First-principles data

Task: estimate the GGA-PBEsol result for randomly distributed Hf_Ta substitutional defects in Ta [No. 229] (concentration of 12.0 per 100 host sites).
Answer: D_calc 16.7 g/cm3 and ΔV/V0 vs. the defect-free crystal with equal site count (uncertainty ≥ 0.5 percentage points) 2.3 %